LAK on r2SCAN geometries predicts that an O atom (bonded to 1 Ga and 2 Zn; to 1 In, 1 Ga and 1 Zn without the defect; 2.87 Å from the defect) at interstitial H (charge -1; as a hydroxyl; nearest metals Zn at 2.4 Å, Ga at 2.6 Å, In at 2.6 Å, In at 2.7 Å and Ga at 2.9 Å) in low-density non-crystalline InGaZnO₄ (mass density 5.24 g/cm³) (remark: such values missed their lab check; a learned potential made the glass; metals trap two of the electrons, and in HSE06 such forms are almost never as stable as charge +1; the sign means little, as η is near 1) has a C_Q(¹⁷O) of -3.45 MHz.